Computed values

Calculations on the (11$\bar{2}$0) facet of hexagonal LaRu intermetallic (P6$_{3}$/mmc) (4.9 Å film) with PET-MAD-S 1.6 (machine-learned potential) yield a surface formation energy of 0.87 J/m^2.
Calculations on a neutral nitrogen vacancy (V$_{\mathrm{N}}$) (next to 2 Mg and 4 Zr) in tetragonal magnesium zirconium nitride (MgZr$_{4}$N$_{5}$) (I4/m) (30-atom cell) with r²SCAN yield an average DOS within approximately ±0.4 eV of the Fermi level of 0.236 states/eV per atom.
With PBEsol, we obtain for the (100) surface of Cu2NiO3 (Pmmn) (5.9 Å film) (remark: not the ground state) a theoretical bandgap of 0.00 eV.
With r²SCAN, we obtain for the (100) surface of TaW5 (C2/m) (4.8 Å film) an average DOS within approximately ±0.2 eV of the Fermi level of 1.342 states/eV per atom.
Calculations on a substitutional beryllium impurity at the platinum site (Be$_{\mathrm{Pt}}$) in Cu3Au-type Pt$_{3}$Sn (16.7% Be) with PBEsol yield an average DOS within approximately ±0.4 eV of the Fermi level of 0.472 states/eV per atom.
Calculations on the (100) facet of monoclinic lanthanum gold oxide (LaAuO$_{3}$) (P2$_{1}$/m) (7.6 Å film) with r²SCAN yield a surface formation energy of 0.67 J/m^2.
With r²SCAN, we obtain for a neutral iodine vacancy (V$_{\mathrm{I}}$) (site 2 of 4) in monoclinic thallium aluminum iodide (TlAlI$_{4}$) (P2$_{1}$/c) (24-atom cell) an average nearest-neighbor outward relaxation at the defect site of -0.259 Å and a max. displacement of host atoms of 0.581 Å.
Calculations on cubic HfFeCoGa intermetallic (F$\bar{4}$3m) with LDA yield an average DOS within approximately ±0.4 eV of the Fermi level of 0.529 states/eV per atom.
Calculations on cubic Al$_{3}$Ti with MGGAC yield an average DOS within approximately ±0.4 eV of the Fermi level of 0.496 states/eV per atom.
With r²SCAN, we obtain for the (110) facet of tetragonal RhBi$_{4}$ intermetallic (P4/nbm) (6.6 Å film) a WF of 4.05 eV.
With r²SCAN, we obtain for neutral tantalum on the niobium site (Ta$_{\mathrm{Nb}}$) (next to 3 Nb and 5 Ta) in monoclinic Ta$_{3}$Nb$_{8}$ intermetallic (C2/m) (33-atom cell) an average DOS within approximately ±0.4 eV of the Fermi level of 1.347 states/eV per atom.
Calculations on tetragonal Zr$_{2}$PdGa intermetallic (P4/mmm) with r²SCAN yield an a of 3.062 Å and a c-axis lattice parameter of 7.827 Å.